Calculated properties

Q: What does HSE06 give for the neutral Mg(Co) defect in cubic Co1 Mg1 Ru1 V1 (space group F-43m, No. 216) (32 atoms per supercell, pure elements as reference) (remark: doubtful: it includes the strain energy of another functional's geometry)?
A: The formation enthalpy is 1.3 eV.

Q: What does r2SCAN+D4 give for a neutral Sr vacancy in Sr2Zn7In (space group P-4m2) (30-atom cell, from the pure elements)?
A: The formation enthalpy is 3.3 eV.

Task: estimate the r2SCAN result for the neutral H(i) defect in orthorhombic Co13 V3 (space group Amm2, No. 38) (V-rich limit, 32-atom supercell) (remark: doubtful: it includes the strain energy of another functional's geometry).
Answer: formation enthalpy 0.3 eV

Task: estimate the r2SCAN+SOC result for the neutral V(Au) defect (site 2 of 4) in monoclinic Au8 Bi1 Cu4 (space group C2/m, No. 12) (26 atoms per supercell, pure elements as reference) (remark: doubtful: it includes the strain energy of another functional's geometry).
Answer: formation enthalpy 0.5 eV

Task: estimate the PET-OMat-S (machine-learned potential) result for the neutral V(Co) defect (next to 2 Co and 10 Pt) in orthorhombic Co3 Pt5 (space group Cmmm, No. 65) (Co-rich limit, 32-atom supercell).
Answer: formation enthalpy 1.0 eV

Task: estimate the HSE06 result for the neutral V(Sb) defect (site 5 of 7) in triclinic Ga6 In1 Sb7 (space group P1, No. 1) (28 atoms per supercell, pure elements as reference) (remark: doubtful: it includes the strain energy of another functional's geometry).
Answer: formation enthalpy 3.6 eV

Task: estimate the optB88-vdW result for a neutral Pt interstitial in Ba2Pt6SnGe (space group C2/m) (30-atom cell, from the pure elements) (remark: doubtful: it includes the strain energy of another functional's geometry).
Answer: formation enthalpy 0.8 eV

Q: What does optB88-vdW give for the neutral V(Lu) defect (next to 2 S and 4 Se) in cubic ordered LuSe0.75S0.25 (space group Pm-3m, No. 221) (32 atoms per supercell, pure elements as reference) (remark: doubtful: it includes the strain energy of another functional's geometry)?
A: The formation enthalpy is -0.4 eV.

Task: estimate the AM05 result for a neutral Ag vacancy (site 1 of 3) in Ba2Ag4Ga3Al (space group C222) (30-atom cell, from the pure elements) (remark: doubtful: it includes the strain energy of another functional's geometry).
Answer: formation enthalpy 1.0 eV

Q: What does optPBE-vdW give for a neutral Ge vacancy in Sn2GeSi (space group Ama2) (32-atom cell, from the pure elements) (remark: doubtful: it includes the strain energy of another functional's geometry)?
A: The formation enthalpy is -0.6 eV.

Q: What does HSE06 give for the neutral Ge(Nb) defect in tetragonal Ge2 Nb1 Ru3 (space group P4/mmm, No. 123) (24 atoms per supercell, pure elements as reference) (remark: doubtful: it includes the strain energy of another functional's geometry)?
A: The formation enthalpy is -0.2 eV.

Q: What does r2SCAN give for the neutral Vac(Al) defect in triclinic Al1 C4 Ti1 V2 (space group P-1, No. 2) (32 atoms per supercell, pure elements as reference)?
A: The formation enthalpy is 4.2 eV.

Q: What does PET-OMAD-S (machine-learned potential) give for a neutral Ta vacancy in TaMoIr2 (space group P4/mmm) (32-atom cell, from the pure elements)?
A: The formation enthalpy is 4.1 eV.

Q: What does r2SCAN+SOC give for the neutral V(Pt) defect (11-fold site) in monoclinic Pt4 Sn1 (space group C2/c, No. 15) (Pt-rich limit, 30-atom supercell) (remark: doubtful: it includes the strain energy of another functional's geometry)?
A: The formation enthalpy is 0.8 eV.

Task: estimate the HSE06 result for a neutral Sb vacancy in K2Pb2AsSb (space group P3m1) (24-atom cell, from the pure elements) (remark: doubtful: it includes the strain energy of another functional's geometry).
Answer: formation enthalpy 1.8 eV

Task: estimate the MACE-MPA-0 (machine-learned potential) result for the neutral V(Si) defect in tetragonal Ru2 Si2 Zr1 (space group I4/mmm, No. 139) (25 atoms per supercell, pure elements as reference).
Answer: formation enthalpy 3.3 eV

Task: estimate the optB88-vdW result for the neutral V(Mg) defect (next to 4 Ca and 8 Mg) in monoclinic Ca1 La2 Mg5 (space group C2/m, No. 12) (32 atoms per supercell, pure elements as reference) (remark: doubtful: it includes the strain energy of another functional's geometry).
Answer: formation enthalpy 1.4 eV

Q: What does r2SCAN give for the neutral Vac(Ta) defect (site 2 of 2) in hexagonal N4 Ta3 V1 (space group P-6m2, No. 187) (32 atoms per supercell, pure elements as reference)?
A: The formation enthalpy is 3.9 eV.

Task: estimate the PBEsol result for the neutral V(La) defect (next to 3 Sn and 3 Te) in triclinic ordered La3SnTe1.5S0.5 (space group P-1, No. 2) (36 atoms per supercell, pure elements as reference).
Answer: formation enthalpy 3.7 eV

Task: estimate the HSE06 result for the neutral V(Al) defect (next to 4 Al and 8 Mn) in tetragonal Ag1 Al3 Mn2 (space group P4/mmm, No. 123) (24 atoms per supercell, pure elements as reference) (remark: doubtful: it includes the strain energy of another functional's geometry).
Answer: formation enthalpy 2.0 eV

Task: estimate the MACE-MPA-0 (machine-learned potential) result for the neutral B(i) defect in tetragonal Cu9 Ge1 Zn2 (space group P4/mmm, No. 123) (48 atoms per supercell, pure elements as reference).
Answer: formation enthalpy 2.2 eV

Q: What does MACE-MPA-0+D3(BJ) (machine-learned potential) give for the neutral Hg(Zn) defect (next to 2 S and 2 Se) in monoclinic ordered Hg0.5Zn0.5S0.75Se0.25 (space group Pm, No. 6) (32 atoms per supercell, pure elements as reference)?
A: The formation enthalpy is 1.2 eV.

Q: What does PBEsol give for the neutral C(i) defect in orthorhombic C3 V4 (space group Cmmm, No. 65) (C-rich limit, 28-atom supercell)?
A: The formation enthalpy is -0.8 eV.

Task: estimate the PBEsol result for the neutral V(Ru) defect (next to 8 Si) in tetragonal ordered RuGe0.125Si0.875 (space group P4/mmm, No. 123) (32 atoms per supercell, pure elements as reference).
Answer: formation enthalpy 2.6 eV